SrGaO4B (Pnma, No. 62) | HSE06 | net spin moment: 0.0 μB/atom
RbBC4N4 (I41/a, No. 88) | r2SCAN+rVV10 | net spin moment: 0.0 μB/atom